DFT results

crystal, space group, theory, position of the strongest Raman peak [1/cm], percentage share of the strongest Raman line in the spectrum's area, Raman scattering efficiency S of the strongest mode [×10⁻⁹ per cm per sr], summed Raman efficiency ΣS_i (all peaks) [×10⁻⁹ per cm per sr], average ion-clamped dielectric constant, experiment
LuInO₃, P6₃cm, DFT (r2SCAN), 613, 49, 260, 520, 4.17, -
Ag4HfTe4, I-42m, r²SCAN+rVV10 and r²SCAN, 174, 34, 4100, 12000, 7.85, -
Ba₂Sr₂BiSbO, I4mm, r²SCAN+rVV10 and r²SCAN, 88, 31, 600, 2000, 8.04, -
SnS2, R-3m, r²SCAN+rVV10 and r²SCAN, 317, 98, 6200, 6400, 6.69, "SnS2 (P-3m1): electronic permittivity 7.6 (in the basal plane, infrared reflectivity)"
CoPS, Pca21, DFT (r2SCAN), 372, 21, 1200, 5500, 16.68, -
Ta2O5, C2/m, r²SCAN+rVV10 and r²SCAN, 54, 34, 2300, 6700, 4.74, Ta2O5 (phase not stated): electronic permittivity 4.84 (refractive index squared)
LaHfO₂N, I2₁2₁2₁, DFT (r2SCAN), 124, 23, 330, 1500, 5.81, -
MgZnSnF₆, P312, DFT (r2SCAN), 442, 66, 21, 33, 2.66, -